First-principles data

RaIrF6 [R-3]
functional: r²SCAN
density of states effective mass for electrons: 17 m0
300 K effective density of conduction-band states NC: 1.8e+21 cm⁻³
splitting between the lowest CB and the next like-spin CB: 2.84 eV
energy separation to the opposite-spin conduction band minimum: 2.55 eV
hole eff. mass: 20 m0
valence-band density-of-states effective mass: 17 m0

MnAu4Zn3 [I4/mmm]
functional: r²SCAN
remark: metallic, and in good metals electrons carry most of the heat
Pugh ratio (K/G): 5.40
vl: 3.46 km s⁻¹
shear-wave speed cs: 1.33 km s⁻¹
average acoustic velocity: 1.51 km s⁻¹
characteristic Debye temperature Θ: 179 K
minimal lattice thermal conductivity (k_min): 0.54 W m-1 K-1

orthorhombic BaMgZnAl2 [Imm2, orthorhombic]
functional: r²SCAN
G-modulus: 34.4 GPa
Young's modulus of elasticity: 82.7 GPa
negative ratio of transverse to axial strain: 0.20
crystallographic density Dx: 3.80 g/cm³
hydrostatic bulk modulus: 46.3 GPa
universal anisotropy index A^U: 0.28

tetragonal Co2Ga [I4/mmm, tetragonal]
functional: r²SCAN
relative change in magnetic moment per unit volumetric strain, (dM/M)/(dV/V): 0.83
hydrostatic bulk modulus: 157 GPa

monoclinic MgTi6S12 [C2/m, monoclinic]
functional: r²SCAN
lightness (L*): 66
CIELAB a*: -1
CIE 1976 b* coordinate: 15
chroma (C*ab): 15

monoclinic NaTiO2 [C2/m, monoclinic]
functional: r²SCAN+U
Ti quadrupolar coupling magnitude: 25.6 MHz
highest NQR transition frequency for Ti: 4.99 MHz
oxygen electric field gradient (Vzz): -1.15 ×10²¹ V/m²
asymmetry parameter η of the O EFG tensor: 0.14
O quadrupolar coupling magnitude: 0.715 MHz
highest NQR transition frequency for O: 0.214 MHz

Au3In2Si [Cmcm]
functional: r²SCAN
lightness (L*): 89
CIELAB a*: -1
CIE 1976 b* coordinate: 1
chroma (C*ab): 1

RhPtSi [F-43m]
functional: r²SCAN
distance between the nearest platinum and silicon atoms: 2.43 Å
distance between the nearest rhodium and silicon atoms: 2.43 Å